According to r²SCAN, orthorhombic LiCaPt$_{2}$Cd (No. 59) has an average volume per atom of 19.0 Å³ per atom.
At the HSE06 level, monoclinic LaPTe (No. 11) shows an average volume per atom of 28.1 Å³ per atom.
According to r²SCAN, KNa2Ag3As2 (R-3m) has an average volume per atom of 24.2 Å³ per atom.
At the r²SCAN level, tetragonal KIr$_{2}$SnSb (No. 129) shows an average volume per atom of 25.7 Å³ per atom.
According to r²SCAN, orthorhombic CuIrO$_{4}$ (No. 65) has an average volume per atom of 10.2 Å³ per atom.
At the r²SCAN level, LiPF6 (P42nm) shows an average volume per atom of 10.7 Å³ per atom.
At the r²SCAN level, monoclinic CsPSO$_{6}$ (No. 11) shows an average volume per atom of 14.9 Å³ per atom.
According to r²SCAN, Cu3TiO4 (P-1) has an average volume per atom of 11.8 Å³ per atom.
According to r²SCAN, cubic LiTbAl$_{6}$ (No. 225) has an average volume per atom of 18.0 Å³ per atom.
At the r2SCAN+U level, triclinic Fe$_{3}$V$_{2}$O$_{8}$ (No. 1) shows an average volume per atom of 10.2 Å³ per atom.
At the r²SCAN level, tetragonal SrCa$_{2}$BiN (No. 123) shows an average volume per atom of 25.1 Å³ per atom.
According to r²SCAN, cubic Sc$_{2}$ZnGe (No. 225) has an average volume per atom of 18.3 Å³ per atom.